DFT results

GGA-PBEsol run on GaAl2As2Sb [Imm2, #44] finished: formation energy = -0.3 eV/atom
GGA-PBEsol run on Zr2PdAuCu2In2 [P-4m2, #115] finished: formation energy = -0.5 eV/atom
r2SCAN meta-GGA run on BeMg4Se3Te2 [Imm2, #44] finished: formation energy = -1.1 eV/atom
HSE06 hybrid DFT run on AgAlSeTe [Cc, #9] finished: formation energy = -0.6 eV/atom
DFT-LDA run on V2PdN [P6_3/mmc, #194] (remark: doubtful: it includes the strain energy of another functional's geometry) finished: formation energy = -0.9 eV/atom
GAM run on CdAuSn [F-43m, #216] finished: formation energy = 0.0 eV/atom
HSE06 hybrid DFT run on Ti2Mo2Rh [I4/mmm, #139] (remark: doubtful: it includes the strain energy of another functional's geometry) finished: formation energy = -0.6 eV/atom
MACE-MPA-0 (machine-learned potential) run on CaBePH [P3m1, #156] finished: formation energy = -0.8 eV/atom